WC run on CdSiN2(11-20) surface (R3m, no. 160), 7.8 Å film finished: CBM depth below vacuum = 4.50 eV
DFT (LDA) run on InGaSSe (R3m, no. 160), 2D slab, 1 layer (remark: doubtful) finished: CBM depth below vacuum = 4.00 eV
DFT-PBEsol run on K2PtC2(11-20) surface (P-3m1, no. 164), 7.6 Å film finished: CBM depth below vacuum = 2.41 eV
DFT (LDA) run on BiSbS3 (P21/m, no. 11), 2D slab, 3 layers finished: CBM depth below vacuum = 5.51 eV
DFT-PBEsol run on chalcopyrite CdGeAs2(1 1 0) surface, 8.4 Å film finished: CBM depth below vacuum = 4.44 eV
PBE+D3(BJ) run on WSSe (Cm, no. 8), 2D slab, 1 layer (remark: doubtful) finished: CBM depth below vacuum = 3.67 eV
DFT-PBE run on WSTe, sheet (remark: doubtful) finished: CBM depth below vacuum = 4.45 eV
DFT-PBE run on LiOH (P4/nmm, no. 129), 2D slab, 5 layers finished: CBM depth below vacuum = 0.68 eV
PBE0@PBE run on Mg3Zn2CdTe6(10-10) surface (P31m, no. 157), 20.1 Å film finished: CBM depth below vacuum = 3.19 eV
HSE06@PBE run on SnPtS4 (C2/m, no. 12), 2D slab, 1 layer finished: CBM depth below vacuum = 4.64 eV
DFT (LDA) run on SiC (P-6m2, no. 187), 2D slab, 1 layer finished: CBM depth below vacuum = 2.81 eV; vs observed: SiC (6H, P63mc): electron affinity = 3.8 eV
DFT-HSE06 run on Hf2ZrSe6 (C2/m, no. 12), 2D slab, 2 layers finished: CBM depth below vacuum = 4.94 eV